First-principles data

Task: estimate the PBEsol result for Si:As (30 nm, 1×10²¹ cm⁻³) on Si:B (1×10¹⁸ cm⁻³) annealed 0.0086 s at 1250 °C with interstitial ratio C_I/C_I* = 0.8.
Answer: drive-in distance 3.13 nm, sheet resistivity 194 Ω/sq, dopant profile abruptness at the junction 0.428 nm/decade and active surface dopant concentration N_s 22.0 10¹⁹ cm⁻³